DFT results

Q: What does DFT (PBEsol) give for Al2H5F [C2, No. 5]?
A: The transverse speed of sound in a polycrystal is 4.813 km/s and the elastic Debye temperature is 756.8 K.

Q: What does DFT (PBEsol) give for Al5P4Sb [I-4, No. 82]?
A: The transverse speed of sound in a polycrystal is 3.798 km/s and the elastic Debye temperature is 449.7 K.